Ca₂MnIr₄Si₃ (P-4m2, tetragonal) | r²SCAN | computed band gap with spin-orbit coupling: 0.00 eV
Cs₃RbTl₂H₆ (P-3m1, trigonal) | r²SCAN+rVV10 | electrons per atom (filled shells, Cs 5p): 5.9 | band centre from the valence band top (filled shells, Cs 5p): -9.11 eV | electrons per atom (filled shells, Rb 4p): 6.0 | band centre from the valence band top (filled shells, Rb 4p): -11.60 eV | electrons per atom (filled shells, Tl 6s): 1.6 | band centre from the valence band top (filled shells, Tl 6s): -4.91 eV
MgRuPtGa (Pmmm, orthorhombic) | r²SCAN | states at Fermi level with spin-orbit coupling: 0.34 per eV per atom
Hf₂Zr₁₃ (P-1, triclinic) | r²SCAN | states at the Fermi level per eV per atom of its element (Hf 5d): 0.66 | states at the Fermi level per eV per atom of its element (Zr 4d): 0.74
DyBe₁₃ (Fm-3c, cubic) | r²SCAN (remark: metallic, and in good metals electrons carry most of the heat) | bulk over shear modulus: 0.86 | longitudinal sound speed: 9.10 km/s | transverse sound speed: 6.14 km/s | mean sound speed: 6.70 km/s | Debye temperature: 945 K | minimum lattice thermal conductivity: 2.7 W/(m K)
Pb₂MnAlO₂(BO₃)₂ (P2₁/c, monoclinic) | r²SCAN+U | field gradient Vzz (Al): -2.31 ×10²¹ V/m² | field gradient's asymmetry (Al): 0.30 | quadrupole coupling size (Al): 8.20 MHz | highest NQR line (Al): 2.42 MHz | field gradient Vzz (B): 2.55 ×10²¹ V/m² | field gradient's asymmetry (B): 0.22
FrUSbO6 (Imma) | r²SCAN | r2SCAN gap without the coupling: 1.93 eV
HfZr3Zn4 (P4/mmm) | r²SCAN | resistivity times mean free path along worst axis: 64.3 ×10⁻¹⁶ Ω m²
Ac2MgCoO6 (Fm-3m) | r²SCAN+U | computed band gap: 1.82 eV
CsCeReN₄ (P2₁/m, monoclinic) | r²SCAN shifted to the HSE06 gap | refractive index at long wavelengths: 2.39 | electronic permittivity: 5.73 | refractive index at 589 nm: 2.74 | birefringence at long wavelengths: 0.452 | birefringence at 589 nm: 0.765 | onset of direct absorption at 1 per μm: 2.46 eV
C₁₄H₉CuN₆S (P-1, triclinic) | r²SCAN+rVV10 shifted to the HSE06 gap | refractive index at long wavelengths: 1.97 | electronic permittivity: 3.90 | refractive index at 589 nm: 2.14 | birefringence at long wavelengths: 0.574 | birefringence at 589 nm: 0.719 | onset of direct absorption at 1 per μm: 2.06 eV
NASICON-type PbZr₄(PO₄)₆ | r²SCAN | volume: 14.9 Å³/atom